Calculated properties

Crystal  Space group  Theory  Superconducting gap [meV]  Gap spread [%]  London penetration depth [nm]  Coherence length [nm]  Sommerfeld coefficient with phonon enhancement [mJ/(K² mol of formula units)]  States of both spins at Fermi level [per eV per atom]
monoclinic Nb6C5  C2/m  r²SCAN  0.52  46  66  110  15  0.37